At the GGA-PBE level, the (001) surface plane of Pt7Au2Cd3 (P2/m) shows a surface energy of 1.02 J/m2. At the VASP (PBEsol with hybrid band edges) level, GaSb grown at 550 °C (anion share 0.5) with Mg at a doping level of 10^19 cm⁻³ (remark: in holes, at the solubility limit) shows a log10 of the doping limit per cm³ of 19.07. According to r²SCAN, CaNi2Zn3 (P6/mmm) has an energy of formation of -0.29 eV/atom. According to r2SCAN+rVV10, the (10-14) surface plane of calcite lutetium orthoborate (R-3c) has an ionization energy of 6.54 eV. According to r2SCAN+rVV10, Sr2SiSe4 (Pnma) has a net moment of 0.00 μB/atom. According to our DFT code (r2SCAN), WS2 grown in a hydrogen ambient (10^−3.5 bar, 600 °C, anion share 0.3) with Ta at a doping level of 10^20.23 cm⁻³ and given a post-growth anneal at 425 °C (remark: hydrogen from H2 or its compound with the anion, whichever gives it the lower chemical potential) has a log10 of the holes per cm³ of 20.23, an acceptor level of 0.110 eV, a log10 of the solubility per cm³ of 20.43 and a supersaturation of -0.0972 eV. According to VASP (PBEsol), Si, doped with 10^20.25 cm⁻³ B, grown at 900 °C has a log10 of the holes per cm³ of 20.25 and a supersaturation of 0.189 eV. At the GGA-PBEsol level, TiN/1.9 nm HfO2/0.7 nm SiO2 (O plane: 3 N, contact plane: 1 Al + 3 Ga) shows a work of separation of 5.68 J/m². At the r²SCAN level, LaRu3Si2 (P6/mmm) shows a density of 8.27 g/cm³, an energy above competing phases of 96 meV/atom, a cohesive energy of 6.04 eV/atom and a states at Fermi level of 0.26 per eV per atom. At the r2SCAN+rVV10 level, chalcopyrite zinc silicon diarsenide shows an energy of formation of -0.27 eV/atom. In experiments on ZnSiAs2 (I-42d), the formation enthalpy is -92.9 kJ/mol. At the r²SCAN level, Pb4Bi3Te9 (R-3m) shows a net moment of 0.00 μB/atom. At the r²SCAN level, trisodium orthovanadate (I-43m) shows a volume of 12.5 Å³/atom.